DFT results

formula	symmetry	system	theory	remark	result
amorphous mixed oxide of indium, gallium and zinc in the atomic proportions 1:1:4	-	O atom (bonded to 1 In, 2 Ga and 1 Zn at 1.87 to 2.25 Å), no defects, quench #6	r²SCAN with semicore states	such values missed their lab check; a learned potential made the glass	quadrupole coupling C_Q of ¹⁷O 2.05 MHz
4H-carborundum	P6$_{3}$mc	fluorine-scandium pair (F$_{\mathrm{i}}$–Sc$_{\mathrm{Si}}$), 4H polytype, charge +1, spin 1/2, on the quasi-cubic site of Si, about Cs symmetry, nucleus: C with 4 Si at 1.87 to 1.90 Å, 2.75 Å from the atom with the most spin, mean of 2 alike	hybrid DFT (HSE06)	-	isotropic ¹³C hyperfine coupling a 13.6 MHz; axial ¹³C hyperfine coupling b (A∥ = a + 2b) 6.40 MHz; net spin on the atom (in its Voronoi cell) 0.056 electrons; net s spin on the atom (in its PAW sphere) 0.003 electrons; net p spin on the atom (in its PAW sphere) 0.033 electrons